When Ti$_{2}$FeIr$_{2}$CuGa$_{2}$ in P-4m2 (P-4m2 configuration, 67% heteroatomic pairs) is calculated with PET-OMat-S (machine-learned potential), the volume per atom is 14.0 A^3/atom.
We ran LDA on GaSCl in Amm2 (remark: doubtful: it relaxed to a cell whose proportions differ from the given one's by over 8%) and found that its volume per atom is 23.2 A^3/atom.
When HfTi$_{2}$Ga$_{4}$ in Immm (at 4 GPa) is calculated with r²SCAN, the volume per atom is 15.9 A^3/atom.
When ordered Sr$_{0.75}$Ca$_{0.25}$S in P4/mmm is calculated with r²SCAN, the volume per atom is 26.6 A^3/atom.
When HfPdBi in P-62m is calculated with TM, the volume per atom is 20.4 A^3/atom.
When Sc$_{2}$OS$_{2}$ in P4/nmm is calculated with LDA, the volume per atom is 16.2 A^3/atom.
When Sr$_{4}$Bi$_{3}$SbO$_{14}$ in C2/m is calculated with SevenNet-l3i5 (machine-learned potential), the volume per atom is 15.4 A^3/atom.
When Hf$_{11}$Ru in Immm (-1.2% (010) biaxial strain) is calculated with MACE-MPA-0 (machine-learned potential), the volume per atom is 21.3 A^3/atom.
We ran r²SCAN on MnCoNi$_{4}$ in Pmmm (remark: doubtful) and found that its volume per atom is 11.1 A^3/atom.
We ran r²SCAN on Ga3Al2P4Sb in Cm and found that its volume per atom is 21.9 A^3/atom.
We ran r²SCAN on MgHg7Te8 in I-42m and found that its volume per atom is 35.3 A^3/atom.
We ran r²SCAN on ZnIn$_{4}$P$_{4}$Se in R3m (+0.8% (0001) biaxial strain) and found that its volume per atom is 25.5 A^3/atom.
We ran rev-vdW-DF2 on MoPt3S8 in C2/m and found that its volume per atom is 18.5 A^3/atom.
We ran r²SCAN on GaSbO$_{4}$ in C2/m and found that its volume per atom is 12.4 A^3/atom.
We ran GGA-PBEsol on Zr$_{2}$ZnN in Cmcm and found that its volume per atom is 15.2 A^3/atom.
When Ca$_{2}$AuP in R3m is calculated with WC, the volume per atom is 25.6 A^3/atom.
We ran r2SCAN+D3(BJ) on Sn$_{2}$As$_{2}$Se in R-3m and found that its volume per atom is 23.4 A^3/atom.
When Ir$_{3}$Pd$_{5}$ in P4/mmm is calculated with GGA-PBEsol, the volume per atom is 14.3 A^3/atom.
We ran MACE-MPA-0 (machine-learned potential) on FeCo2Ir2ZnGa2 in P4mm and found that its volume per atom is 13.0 A^3/atom.
We ran r2SCAN+D3(BJ) on ZrTeS$_{2}$ in Pm (+2% (001) biaxial strain) and found that its volume per atom is 24.6 A^3/atom.
We ran r²SCAN on La$_{4}$TiAsTe$_{2}$ in P2/m and found that its volume per atom is 33.2 A^3/atom.
We ran GGA-PBEsol on Co$_{5}$Al$_{4}$Ge in P4/mmm (FM spin arrangement) and found that its volume per atom is 11.4 A^3/atom.
We ran PET-OMat-S (machine-learned potential) on Zr$_{2}$VCo$_{2}$Cu in C2/m and found that its volume per atom is 14.7 A^3/atom.
We ran EAM (force field) on TaTi4W5 in P4/mmm and found that its volume per atom is 16.6 A^3/atom.